Compound; Case; Theory; Remark; Result
Pt(MeCp)Me3 adsorbed on bare cubic TaN(100), distorted; coverage 0.65 per nm², intact; vdW-DF2; "partly dissociated, with a bond stretched by over 18%; the thin slab distorts; the surface is metastable, as it has a lower form"; shortest bond from adsorbate Pt to surface Ta 2.71 Å
interstitial N in a stack of orthorhombic Hf0.5Zr0.5O2 between TiN(111) electrodes; interface #1, 1.4 Å from the electrode's outermost atomic layer, 6.3×10¹³/cm²; LAK; "one site in one model; the oxide holds a little charge at the Fermi level; only its sign was checked against measurements"; shift in electron barrier height (positive if the EWF increases) -0.01 eV
a free-standing (110) film of 8 cation layers cut from monoclinic (P21/c) ZrO2; with 1 HCl taken up on each face per 39 Å² cell; PBEsol on r2SCAN+rVV10 geometries; not checked against measurements; "specific surface energy (mean of both faces, relative to the crystal and free HCl at 0 K) 0.50 J/m^2; relative energy (references: bulk monoclinic P21/c and free HCl, 0 K) 150.3 meV per cation; energy of adsorption on the initially bare film, per HCl (negative when energetically favoured) -2.100 eV"
OH/H-terminated Si(100)-(2×1) (one of each per dimer, all OH on the same side of the dimer row); Hf atom (bonded to 4 Br, and to O of the surface) of intact adsorbed HfBr4, at a coverage of 0.85/nm²; PBEsol ΔSCF on r2SCAN+rVV10 geometries; "its lab check passed, but had no case like this; its calibration, in a metal, may not carry over; less sure, as electrons probably drifted into a level that the hole pulls down; less sure for a transition metal in a compound"; Hf 4f7/2 core-electron binding energy (CEBE) from the adsorbate-free substrate's vacuum level on a scale anchored to one measured line 21.43 eV
gas-phase reaction HfCl4 + cyclo[OSiH2OSiH2OSiH2OSiH2] → Hf(OSiH2OSiH2OSiH2OSiH2Cl)Cl3; "second reactant: a molecular model of a siloxane ring of four Si; surface modeled: silica"; ωB97X-D3(BJ); the new group bends back onto the metal, which a surface may not allow; "ΔrS(298 K, 1 bar) -170.3 J/(mol K); ΔZPE_rxn 3.7 kJ mol⁻¹"
methylated amorphous SiO2 (a model of SiOCH), with 2.8 Si-CH3 and 1.4 OH per nm²; "reaction O-H* + RuCpEt(CO)2 → O-Ru(C5H5)(CO)2* + C2H6 (RuCpEt(CO)2 = dicarbonyl(cyclopentadienyl)(ethyl)ruthenium) at a full inhibitor layer of bis(dimethylamino)dimethylsilane (bound by SiMe2(NMe2)2 + H* → SiC4H12N* + C2H7N; 0.7 per nm²), 1.45 nm² cell"; ωB97M-V//r2SCAN+rVV10; "not checked against measurements; one patch of a glass that a learned potential made; the slab may have a lower form"; energy change of reaction from isolated reactants to adsorbed products -0.38 eV
amorphous indium gallium zinc oxide with an atomic ratio of In:Ga:Zn = 4:2:3; "O atom (bonded to 4 In; 3.91 Å from the defect) at interstitial H (charge -1; as H on metal; nearest metals In at 2.0 Å, In at 2.0 Å, In at 2.3 Å, Zn at 3.0 Å and Zn at 3.0 Å)"; HSE06 on r2SCAN geometries; "such values missed their lab check; a learned potential made the glass; usually not the lowest form at this charge; includes a lasting rearrangement of the glass"; ¹⁷O NMR quadrupolar coupling parameter C_Q 2.44 MHz
β-Ga2O3 (C2/m) with Nb on 2.5% of the Ga sites (9.5×10²⁰ cm⁻³); periodic array of neutral dopants, site beside 6 O, at the undoped r2SCAN lattice, site symmetry m, no spin-orbit coupling; LAK on r2SCAN geometries; "the same calculation in HSE06 missed its lab check; dopant states pin the Fermi level, so the carrier count is an estimate"; theoretical dopant-induced band-gap change ΔEg between host-derived band edges 0.103 eV
amorphous indium gallium zinc oxide with an atomic ratio of In:Ga:Zn = 4:1:1; "In atom (bonded to 5 O; 3.57 Å from the defect) at interstitial H (charge -1; as H on metal; nearest metals In at 1.9 Å, Zn at 2.0 Å, In at 2.0 Å, Ga at 3.2 Å and In at 3.5 Å)"; r²SCAN; "such values missed their lab check, which had only other elements; a learned potential made the glass; usually not the lowest form at this charge"; "¹¹⁵In quadrupolar coupling constant C_Q -155 MHz; quadrupole asymmetry parameter η 0.33"
clean Si0.75Ge0.25(001)-2×1, strained to the lattice of Si (−1.0%); "reaction BH3(g) → BH2* + H* (dissociative adsorption; BH2 goes to the Ge atom and H to the Si atom) at the two atoms of one dimer (bare Si and bare Ge), 2.36 nm² cell"; rev-vdW-DF2//r2SCAN+rVV10; "r2SCAN+rVV10 missed its lab check on barriers; one random arrangement of the alloy; other bonds change too"; reverse activation barrier Ea(rev) 0.16 eV
amorphous Ga-Zn-O with Ga:Zn = 1:1; "O atom (neighbours Ga at 1.89 Å (which has 5 O), Ga at 1.89 Å (4 O), Ga at 2.00 Å (4 O); 3.71 Å from the defect) at an O vacancy holding two H (charge 0; as two H on metals; the missing O was bonded to 2 Ga and 1 Zn; nearest metals Ga at 1.8 Å, Zn at 1.9 Å, Ga at 2.2 Å, Zn at 3.2 Å and Ga at 3.2 Å)"; r²SCAN; "such values missed their lab check; a learned potential made the glass"; "¹⁷O NMR quadrupolar coupling parameter C_Q 5.01 MHz; quadrupole asymmetry parameter η 0.32"
formation of the BHF⁺/F⁻ ion pair in electron collisions with free BHF₂ molecules; -; PBE0-D3(BJ)//ωB97X-D3(BJ); not checked against measurements; 0 K thermochemical limit for the reaction 12.11 eV